{"formula": "elpasolite InNaCs2F6", "xc": "DFT-PBEsol", "remark": "without LO-TO splitting", "highest phonon wavenumber at q = 0 (without LO–TO splitting) [cm-1]": 470}